Computed values

Within r2SCAN+rVV10, Ca₂GaAl₂ in C2/m is found to have a mean density of states in a window of roughly ±0.4 eV centred on E_F of 0.408 states/eV per atom.